A 2D sheet of ScBi2SbSe6 was studied in DFT-r2SCAN, where its a-axis lattice constant equals 4.039 Å, its lattice constant b equals 7.099 Å and its thickness t measured between outermost atomic centres equals 6.804 Å.